DFT results

Calculations on Zr6C2O (space group P42/mnm) (on the lattice of Ti6C2O) with HSE06 yield a density of states within about 0.4 eV of the Fermi level of 0.394 states/eV per atom.
Calculations on InAl2GaSb3As (space group Pm) with SG4 yield a computed band gap of 0.00 eV.
Calculations on ZrCo₂Si₂ (space group I4/mmm) (-3% strain applied along the [100] axis) with mBEEF yield a density of states within about 0.2 eV of the Fermi level of 0.388 states/eV per atom, an energy relative to the unstrained cell of 11.02 meV/atom and a uniaxial stress, positive in tension of -8.787 GPa.
Calculations on V2CrIr9 (space group P4/mmm) with PBEsol yield a computed band gap of 0.00 eV.
Calculations on Y₂Si₂O₇ (space group Fd-3m) (-1% strain applied along the [110] axis) with HSE12s yield a computed smallest direct gap of 7.170 eV.
Calculations on SnNbHfS₆ (space group P-31m) with r2SCAN+D3(BJ) yield a density of states within about 0.4 eV of the Fermi level of 0.357 states/eV per atom and an energy relative to the P312 order of 7.512 meV/atom.
With MACE-MPA-0 (machine-learned potential), we obtain for Ge₃PbC₄ (space group Pm) a volume of 15.6 Å³ per atom.
With TASK, we obtain for BaGe₃Te₄ (space group Pm) ((100) in-plane biaxial strain of +0.75%) a computed smallest direct gap of 1.073 eV.
With HSE06, we obtain for GaBa₂O₄ (space group I4/mmm) a bulk modulus of 93 GPa.
Calculations on CrPt4RhP (space group P4/mmm) with AM05 yield a net moment of 0.36 μB per atom.
Calculations on PdAg₂F₃Br (space group Amm2) with HSE06 yield a computed smallest direct gap of 2.149 eV.
With PBEsol, we obtain for Mn2FeAl5 (space group Amm2) an energy of formation of -0.20 eV per atom.
Calculations on AlCu₃Ti (space group Cmcm) with EAM (force field) (remark: without LO-TO splitting) yield a top optical phonon of 287 cm⁻¹.
Calculations on RhFe₄Cr (space group F-43m) (under biaxial strain of +2.25% in the (001) plane, other dimensions fixed) with LDA (remark: doubtful) yield a net moment of 0.87 μB per atom.
With LDA, we obtain for ordered Bi₂S₁.₅Te₁.₅ (space group Cm) ((0001) in-plane biaxial strain of +3%) (remark: doubtful: the gap is so narrow that the bands may be inverted) a hole mass (harmonic mean over directions) of 0.345 m_e.
With r2SCAN+D3(BJ), we obtain for AlSnMg₆ (space group P4/mmm) ((100) in-plane biaxial strain of +1.5%) a density of states within about 0.2 eV of the Fermi level of 0.397 states/eV per atom.